Computed values

CdAl2SnO6 [#146], neutral Va_Cd, 40-site supercell
functional: r2SCAN+D3(BJ)
net spin moment of the cell: 2 μB
largest spin moment on one atom: 0.371 μB